When Cl on O's site in Ba3Bi2(PO4)4 [C2/c] (site 8f at 0.07 0.09 0.05, in the growth that favours it most) is calculated with r2SCAN with HSE06 band edges, the formation energy for EF in the middle of the band gap is 1.47 eV.
When Ge at the As position (Ge_As) in monoclinic CoAs2 (site 4e at 0.35 0.63 0.13, in the growth that favours it most) is calculated with r2SCAN with HSE06 band edges, the formation energy for EF in the middle of the band gap is 0.45 eV.
We ran r2SCAN+rVV10 with HSE06 band edges on F at the Te position (F_Te) in cubic ZnCd3Te4 [P-43m, no. 215] (in the growth that favours it most) and found that its formation energy for EF in the middle of the band gap is 1.42 eV.
When K at the Ba position (K_Ba) in monoclinic BaZn2P2O8 [P2_1/c, no. 14] (in the growth that favours it most) is calculated with r2SCAN with HSE06 band edges (remark: further charges may be stable), the formation energy for EF in the middle of the band gap is -0.27 eV.
When H in an interstitial position (H_i) in orthorhombic Be2ZnS3 [Fdd2, no. 43] (in the growth that favours it most) is calculated with r2SCAN with HSE06 band edges, the formation energy for EF in the middle of the band gap is 2.47 eV.
We ran r2SCAN+rVV10 with HSE06 band edges on H in an interstitial position (H_i) in tetragonal Sn2BeMgAs4 [I-4, no. 82] (in the growth that favours it most) and found that its formation energy for EF in the middle of the band gap is 1.65 eV.
We ran r2SCAN with HSE06 band edges on N at the S position (N_S) in stannite-type SnCdCu2S4 (in the growth that favours it most) and found that its formation energy for EF in the middle of the band gap is 2.87 eV.
When O at the P position (O_P) in orthorhombic HgP2 [Pna2_1, no. 33] (site 4a at 0.01 0.73 0.15, in the growth that favours it most) is calculated with r2SCAN with HSE06 band edges, the formation energy for EF in the middle of the band gap is 1.93 eV.
When B on N's site in Sr2BN2F [Pnma] (site 4c at 0.32 0.25 0.73, in the growth that favours it most) is calculated with r2SCAN with HSE06 band edges, the formation energy for EF in the middle of the band gap is 2.98 eV.
We ran r2SCAN+rVV10 with HSE06 band edges on N at the Se position (N_Se) in rock salt PbSe (in the growth that favours it most) and found that its formation energy for EF in the middle of the band gap is 2.96 eV.
We ran r2SCAN+rVV10 with HSE06 band edges on Fe at the Pd position (Fe_Pd) in monoclinic PdSeO3 [C2/m, no. 12] (in equilibrium with the phases into which the crystal would decompose) and found that its formation energy for EF in the middle of the band gap is 1.27 eV.
When O vacancy in Al4CO4 [Cmc21] (site 4a at 0 0.2 0.84, in the growth that favours it most) is calculated with r2SCAN with HSE06 band edges, the formation energy for EF in the middle of the band gap is 1.41 eV.
When H in an interstitial position (H_i) in orthorhombic Mo3Y2O12 [Pba2, no. 32] (in the growth that favours it most) is calculated with r2SCAN with HSE06 band edges, the formation energy for EF in the middle of the band gap is 0.11 eV.
When a S monovacancy (V_S) in monoclinic InRb6P3S14 [C2/c, no. 15] (site 8f at 0.04 0.48 0.13, in the growth that favours it most) is calculated with r2SCAN+rVV10 with HSE06 band edges (remark: From another starting structure this defect rearranged the whole cell, so a lower form exists, its energies are upper limits, and its levels may be wrong), the formation energy for EF in the middle of the band gap is 0.10 eV.
We ran r2SCAN+rVV10 with HSE06 band edges on Si at the Ga position (Si_Ga) in wurtzite GaSb [P6_3mc, no. 186] (in the growth that favours it most) and found that its formation energy for EF in the middle of the band gap is 0.89 eV.
When S at the P position (S_P) in wurtzite BP (in the growth that favours it most) is calculated with r2SCAN with HSE06 band edges (remark: further charges may be stable), the formation energy for EF in the middle of the band gap is 1.49 eV.